compound & case & functional & remark & XPS chemical shift of C 1s referenced to C bonded to 3 H and one N in TEMAHf vapor [eV] \\
\hline
α-cristobalite SiO2(101) surface with 4.9 single silanol groups per nm² & C atom (in C12H34HfN4; bonded to 3 H and N; C-N 1.45 Å) of reacted Hf(NEtMe)4 (turned into C12H34HfN4 (with H2 from the slab, on O)), θ = 0.61 nm⁻² & HSE06 ΔSCF on r2SCAN+rVV10 geometries & not checked against measurements; other products may be lower & 1.38 \\